{"compound": "fluorinated MgO(111) (13.1 nm⁻² bridging F) after adsorption of 4.4 nm⁻² HF", "system": "0.92 nm² cell", "method": "r2SCAN+rVV10", "remark": "a rebuilt layer, which a real surface needn't reach; from a provisional projection", "mean ICOHP of the intact O–Mg back bonds before modification, for surface O bonded to 1 H of the added atoms [eV]": -1.36, "post-modification mean ICOHP of surviving back bonds to Mg at surface O bonded to 1 added H [eV]": -1.19}